We ran HSE06 on r2SCAN geometries on a Zn atom (bonded to 4 O; 3.83 Å from the defect) at interstitial H (charge +1; as a hydroxyl; nearest metals Zn at 2.3 Å, Zn at 2.3 Å, Zn at 2.6 Å, Zn at 2.6 Å and Zn at 2.7 Å) in amorphous In-Zn oxide (In:Zn = 1:5) (remark: such values missed their lab check; a learned potential made the glass) and found that its nuclear quadrupole coupling constant C_Q of ⁶⁷Zn is 6.0 MHz.

When a Zn atom (bonded to 4 O; 2.77 Å from the defect) at an O vacancy (charge 0; the missing O was bonded to 1 Ga and 2 Zn; nearest metals Zn at 1.6 Å, Zn at 1.6 Å, Ga at 2.4 Å, Zn at 2.7 Å and Zn at 2.8 Å) in non-crystalline Ga-Zn oxide of metal composition Ga:Zn = 1:5 is calculated with HSE06 on r2SCAN geometries (remark: such values missed their lab check; a learned potential made the glass), the nuclear quadrupole coupling constant C_Q of ⁶⁷Zn is 20.4 MHz.

When a Zn atom (bonded to 4 O; 3.60 Å from the defect) at an O vacancy (charge +2; the missing O was bonded to 1 In and 3 Zn; nearest metals Zn at 1.9 Å, Zn at 2.3 Å, In at 2.3 Å, Zn at 2.6 Å and Zn at 2.9 Å) in non-crystalline In-Zn oxide of metal composition In:Zn = 1:2 is calculated with HSE06 on r2SCAN geometries (remark: such values missed their lab check; a learned potential made the glass; the sign means little, as η is near 1), the nuclear quadrupole coupling constant C_Q of ⁶⁷Zn is 22.5 MHz.

We ran LAK on r2SCAN geometries on a Zn atom (bonded to 4 O; 3.80 Å from the defect) at an O vacancy (charge 0; the missing O was bonded to 2 Ga and 1 Zn; nearest metals Ga at 1.7 Å, Zn at 1.9 Å, Ga at 2.9 Å, Ga at 3.0 Å and Ga at 3.6 Å) in non-crystalline Ga-Zn oxide of metal composition Ga:Zn = 1:1 (remark: such values missed their lab check; a learned potential made the glass; includes a lasting rearrangement of the glass) and found that its nuclear quadrupole coupling constant C_Q of ⁶⁷Zn is 10.9 MHz.

When a Zn atom (bonded to 4 O at 1.95 to 2.12 Å) in non-crystalline Ga-Zn oxide of metal composition Ga:Zn = 1:2 (quenched sample no. 5, free of defects) is calculated with LAK on r2SCAN geometries (remark: such values missed their lab check; a learned potential made the glass), the nuclear quadrupole coupling constant C_Q of ⁶⁷Zn is 24.8 MHz.

When a Zn atom (bonded to 4 O at 1.87 to 2.10 Å) in amorphous Ga-Zn oxide (Ga:Zn = 2:1) (defect-free, quenched sample 7) is calculated with r2SCAN with semicore states (remark: such values missed their lab check; a learned potential made the glass), the nuclear quadrupole coupling constant C_Q of ⁶⁷Zn is -25.1 MHz.

We ran LAK on r2SCAN geometries on a Zn atom (bonded to 4 O at 1.94 to 2.04 Å) in amorphous In-Ga-Zn oxide (In:Ga:Zn = 5:1:3) (defect-free, quenched sample 6) (remark: such values missed their lab check; a learned potential made the glass) and found that its nuclear quadrupole coupling constant C_Q of ⁶⁷Zn is 18.9 MHz.

We ran LAK on r2SCAN geometries on a Zn atom (bonded to 4 O; 2.13 Å from the defect) at an O vacancy with one H 2.5 Å away (charge -1; as H on metal; the missing O was bonded to 1 In and 3 Zn; the metals nearest to the vacant site are Zn at 1.5 Å, Zn at 1.7 Å, In at 2.1 Å, Zn at 2.1 Å and Zn at 3.1 Å) in non-crystalline In-Zn oxide of metal composition In:Zn = 1:3 (remark: such values missed their lab check; a learned potential made the glass; it may ionize in a larger cell; metals trap two of the electrons, and in HSE06 such forms are almost never as stable as charge +1) and found that its nuclear quadrupole coupling constant C_Q of ⁶⁷Zn is 21.1 MHz.

We ran LAK on r2SCAN geometries on a Zn atom (bonded to 4 O at 1.92 to 2.05 Å) in In-Ga-Zn oxide (amorphous, 1:3:6 metal atomic ratio) (quenched sample no. 8, free of defects) (remark: such values missed their lab check; a learned potential made the glass) and found that its nuclear quadrupole coupling constant C_Q of ⁶⁷Zn is 17.5 MHz.

When a Zn atom (bonded to 4 O and 1 H; to 4 O without the defect; 1.75 Å from the defect) at interstitial H (charge -1; as H on metal; nearest metals Zn at 1.5 Å, Zn at 1.8 Å, Zn at 1.9 Å, Zn at 2.9 Å and Zn at 3.4 Å) in In-Ga-Zn oxide (amorphous, 2:1:3 metal atomic ratio) is calculated with LAK on r2SCAN geometries (remark: such values missed their lab check; a learned potential made the glass; usually not the lowest form at this charge; includes a lasting rearrangement of the glass), the nuclear quadrupole coupling constant C_Q of ⁶⁷Zn is 21.8 MHz.

When a Zn atom (bonded to 4 O at 1.92 to 2.03 Å) (the higher in coupling of 2 such) in amorphous In-Ga-Zn oxide (In:Ga:Zn = 5:1:6) (defect-free, quenched sample 6) is calculated with r2SCAN with semicore states (remark: such values missed their lab check; a learned potential made the glass), the nuclear quadrupole coupling constant C_Q of ⁶⁷Zn is 12.7 MHz.

We ran LAK on r2SCAN geometries on a Zn atom (bonded to 4 O at 1.95 to 2.07 Å) in In-Ga-Zn oxide (amorphous, 1:1:4 metal atomic ratio) (quenched sample no. 5, free of defects) (remark: such values missed their lab check; a learned potential made the glass; the sign means little, as η is near 1) and found that its nuclear quadrupole coupling constant C_Q of ⁶⁷Zn is -15.7 MHz.